formula, space group, theory, remark, result
monoclinic AgInMgSe3, Cm, r2SCAN with spin–orbit coupling, "The undoped crystal's own electrons and holes change the coefficient by 10 μV/K or more up to 10¹⁸ per cm³ at 600 K and up to 10¹⁹ at 900 K, and the second set's often at heavier doping and lower temperature too. Those values hang on the gap, and on giving electrons and holes the same relaxation time. r2SCAN usually makes a gap too narrow. HSE06 gives these bands a gap of 1.21 eV", intrinsic carrier density at 600 K 3.7e+16 per cm³; intrinsic carrier density at 900 K 6.4e+17 per cm³
tetragonal Ca3N2OZn, P4/mmm, HSE06 with spin–orbit coupling, -, intrinsic carrier density at 900 K 2.5e+16 per cm³
tetragonal AuCuIn2Se4, I-42m, r2SCAN with spin–orbit coupling, "The undoped crystal's own electrons and holes change the coefficient by 10 μV/K or more up to 10¹⁹ per cm³ at 300 K, up to 10²⁰ at 600 K and up to 10²⁰ at 900 K, and the second set's often at heavier doping and lower temperature too. Those values, of which some even have their sign reversed, hang on the gap, and on giving electrons and holes the same relaxation time. r2SCAN usually makes a gap too narrow. HSE06 gives these bands a gap of 0.22 eV", intrinsic carrier density at 300 K 3.6e+18 per cm³; intrinsic carrier density at 600 K 1.2e+19 per cm³; intrinsic carrier density at 900 K 2.6e+19 per cm³
orthorhombic MoTe4W, Cmm2, HSE06 with spin–orbit coupling, -, intrinsic carrier density at 600 K 3e+15 per cm³; intrinsic carrier density at 900 K 2.3e+17 per cm³